[r²SCAN] Fe9Rh3B4 (Pm): average Fe Bader charge = 0.42 e, average Rh Bader charge = -0.43 e, average B Bader charge = -0.61 e
[r2SCAN+U] PbIn2NpCl8 (P2/m): average Pb Bader charge = 1.37 e, average In Bader charge = 0.83 e, average Np Bader charge = 2.34 e, average Cl Bader charge = -0.67 e
[r²SCAN] MnPd6Cu3 (P21/m): average Mn Bader charge = 0.90 e, average Pd Bader charge = -0.28 e, average Cu Bader charge = 0.26 e
[r²SCAN] FeNiCuGe2 (Pmma): average Fe Bader charge = 0.21 e, average Ni Bader charge = -0.17 e, average Cu Bader charge = 0.05 e, average Ge Bader charge = -0.04 e